Calculations on a neutral In vacancy (V_In) in ScInO3 (space group No. 194) (30-site supercell) with PBE yield an average outward displacement of the defect's nearest neighbors of 1.203 angstrom and a max. displacement of host atoms of 1.234 angstrom. Calculations on TiBrCl (space group No. 129) with LDA yield a calculated largest energy gap near the Fermi level of 0.228 eV and a calculated energy of the lowest unoccupied state relative to the highest occupied state of 0.228 eV. Calculations on wurtzite ZnSe (10-10) (space group No. 186) (6.9 Å slab) with rev-vdW-DF2 yield an ionization potential of 5.76 eV. When ZnSe (F-43m) is measured, the ionisation energy is 6.7 eV (sum of band gap and electron affinity). With PBE, we obtain for Zr3VO8 (001) (space group No. 71) (6.8 Å slab) a maximum local spin moment of 0.692 Bohr magnetons.